First-principles data

Crystal & Space group & Case & Functional & Remark & Energy of formation [eV per atom] \\
\hline
SnHg3S4 & I-42m, #121 & - & r2SCAN meta-GGA & - & -0.19 \\
HfTiS2Se2 & C2/m, #12 & 2D sheet, layer count 1 & rVV10 & - & -1.27 \\
NaSnF2Br & P21/m & - & HSE06 hybrid DFT & doubtful: it includes the strain energy of another functional's geometry & -2.09 \\
Hf2CuGe2 & C2/m & - & r2SCAN meta-GGA & - & -0.59 \\
CdGa2SnO6 & C2/c, #15 & - & DFT (PBEsol) & - & -1.65 \\
TaIr2 & Cmmm, #65 & - & BLYP & doubtful: it includes the strain energy of another functional's geometry & -0.63 \\
TaSiP & P4/nmm, #129 & - & r2SCAN meta-GGA & - & -0.66 \\
PdNi5 & P-3m1, #164 & - & WC & doubtful: it includes the strain energy of another functional's geometry & 0.07 \\